HSE06 on r2SCAN geometries gives an O atom (neighbours Zn at 1.86 Å (which has 3 O), Zn at 1.91 Å (4 O), Zn at 1.97 Å (4 O); 2.17 Å from the defect) at an O vacancy holding one H (charge 0; as H on metal; the missing O was bonded to 1 Ga and 3 Zn; nearest metals Ga at 1.7 Å, Zn at 2.2 Å, Zn at 2.3 Å, Zn at 2.7 Å and Zn at 3.3 Å) in gallium zinc oxide (amorphous, 1 Ga per 5 Zn) (remark: not checked against measurements; a learned potential made the glass; it may ionize in a larger cell; this form is never the stable one in HSE06) a ¹⁷O isotropic hyperfine coupling constant of -34.4 MHz, a smallest-magnitude principal value of the ¹⁷O hyperfine tensor of -15.1 MHz, a principal value of A(¹⁷O) with the second-largest magnitude of -15.3 MHz and a ¹⁷O HFC tensor principal value of greatest magnitude of -72.7 MHz. rev-vdW-DF2//r2SCAN+rVV10 gives SiCl4 adsorbate on a GaN(10-10) slab whose top Ga each carry one F and whose top N each carry one H (molecular adsorption, coverage 1.01 nm⁻²) (remark: not checked against measurements; at best metastable, as a reacted form is lower in r2SCAN+rVV10) a ΔE_ads (negative means binding) of -0.39 eV.